Simulation summary

1. trigonal Mg4SnSiO8 (space group P3m1), +1% [0001] uniaxial strain: rigid-ion Morse (force field) volume 11.7 Å3/atom
2. monoclinic Zn4S3Se (space group Pm): PBE0@PBE calculated band-gap energy 3.85 eV